First-principles data

TiTaW2Mo4 in R-3m; r²SCAN+rVV10; formation energy -0.13 eV per atom
NbZrHf2S8 in Pm, two-dimensional structure, 1 layer; PET-MAD-S 1.6 (machine-learned potential) (remark: doubtful: it includes the strain energy of another functional's geometry); formation energy -1.64 eV per atom
GaIn4Mg6Ba6Ge in P-62m; PET-MAD-S 1.6 (machine-learned potential); formation energy -0.38 eV per atom
CoZrSi3 in Cmmm; DFT-r2SCAN; formation energy -0.63 eV per atom
B4As3P in P-43m; DFT-r2SCAN; formation energy -0.19 eV per atom
SnAuPdSb in P3m1; DFT (LDA) (remark: doubtful: it includes the strain energy of another functional's geometry); formation energy -0.33 eV per atom
Y2K2Si2SeS7 in P1; DFT-HSE06; formation energy -1.55 eV per atom
Ag6Ti2ZrHf3 in Cmm2; DFT-HSE06; formation energy -0.06 eV per atom
Ru2Lu3Ge3 in Cmcm; DFT-HSE06 (remark: doubtful: it includes the strain energy of another functional's geometry); formation energy -0.89 eV per atom
WNb2S4Se2 in Cm; DFT (LDA) (remark: doubtful: it includes the strain energy of another functional's geometry); formation energy -1.04 eV per atom
KNOF2 in Pnma; DFT-PBEsol; formation energy -1.41 eV per atom
BaFeRhP2 in I-4m2; SevenNet-0 (machine-learned potential); formation energy -0.92 eV per atom
MnAsS4 in C2/m; DFT-r2SCAN (remark: doubtful: it includes the strain energy of another functional's geometry); formation energy -0.43 eV per atom
Rh5NbMg4 in P4/mmm; DFT-HSE06 (remark: doubtful: it includes the strain energy of another functional's geometry); formation energy -0.67 eV per atom
Li2MnBr2Cl2 in Pmm2; DFT (LDA) (remark: doubtful: it includes the strain energy of another functional's geometry); formation energy -1.46 eV per atom
Bi2SSeI2 in Pm; DFT (LDA) (remark: doubtful: it includes the strain energy of another functional's geometry); formation energy -0.58 eV per atom
In3Hg2ZnBa6 in Immm; DFT-r2SCAN; formation energy -0.49 eV per atom
Zn3Pt3Sc2Zr in Amm2; r²SCAN+D3(BJ)-ATM; formation energy -0.95 eV per atom
Fe2MnGe in F-43m; PET-OMat-S (machine-learned potential); formation energy -0.06 eV per atom
W3Si4 in I4/mmm; DFT-r2SCAN; formation energy -0.27 eV per atom
Ta6CN5 in Amm2; PET-MAD-S 1.6 (machine-learned potential); formation energy -1.15 eV per atom
Mn2TiCrZr2 in Cmcm; DFT-r2SCAN (remark: doubtful: it includes the strain energy of another functional's geometry); formation energy 0.11 eV per atom
Bi2In4SeS7 in Cm; DFT-PBEsol; formation energy -0.43 eV per atom
Y2SiGeO7 in P43; LAK (remark: doubtful: it includes the strain energy of another functional's geometry); formation energy -3.23 eV per atom